## CoAl(110) slab with Al/Co termination carrying adsorbed Al(CH3CH(CH2)CH3)F2
rev-vdW-DF2 results
length of the longest Al-F bond within the adsorbed species: 1.83 angstrom